Computed values

Mn2CoNi [P2/m], +1.2% biaxial strain in the (001) plane by PBEsol => longest Co bond length in the first coordination shell 2.452 angstrom, ε_zz (z normal to the (001) plane) -0.575 %